Calculated properties

CaCd₃F₄Cl₄ (Pm, No. 6) was studied in HSE06+D3(BJ), where its bulk modulus equals 31 GPa. Ca2ThTe2S2 (Cmmm) was studied in DFT-PBEsol, where its bulk modulus equals 39 GPa.